With transition-state theory on ωB97M(2)//PBE0-D3(BJ), we obtain for the gas-phase reaction La(OEt)3 + NH3 → La(NH2)(OEt)2 + EtOH (remark: not checked against measurements; the saddle lies below the separated products; the reactants first form a complex; the barrier from the reactants' complex may be much higher) a log10 of the rate per molecule in s⁻¹ under 100 Pa of the co-reactant (200 °C) of -1.4, a log10 of the rate per molecule in s⁻¹ under 100 Pa of the co-reactant (300 °C) of 0.3 and a log10 of the rate per molecule in s⁻¹ under 100 Pa of the co-reactant (400 °C) of 1.6.
With LAK + Boltzmann transport with a constant mean free path, we obtain for NaAu2 [Fd-3m] (r2SCAN structure) (remark: the same calculation in r2SCAN missed its lab check) an ordinary weak-field Hall coefficient at 295 K (negative if electron-like) of -1.56 ×10⁻¹⁰ m³/C.
With transition-state theory with Eckart tunneling on ωB97M-V//ωB97X-D3(BJ), we obtain for the exchange reaction Ir(acac)(CO)2 (g) + SiCl4 (g) → IrCl(CO)2 (g) + SiCl3OC(CH3)(CHC(CH3)(O)) (g) (acac: acetylacetonate) (remark: not checked against measurements) a log10 of the rate constant in cm³ molecule⁻¹ s⁻¹ (100 °C, high-pressure limit) of -27.9, a log10 of the rate constant in cm³ molecule⁻¹ s⁻¹ (200 °C, high-pressure limit) of -25.3, a log10 of the rate constant in cm³ molecule⁻¹ s⁻¹ (300 °C, high-pressure limit) of -23.6 and a log10 of the rate constant in cm³ molecule⁻¹ s⁻¹ (400 °C, high-pressure limit) of -22.3.
Calculations on the gas-phase reaction AlCl2(OSiH3) → AlCl2 + OSiH3 with PBE0-D3(BJ) yield a Al-O distance to the leaving ligand in the reactant of 1.659 Å, a total Wiberg-Mayer bond order to the leaving ligand of 0.78, a relaxed force constant of the bond that breaks of 460 N/m, a Bader charge on the leaving ligand in the reactant of -0.84 e and an electronic dissociation energy to unrelaxed fragments of 540 kJ/mol.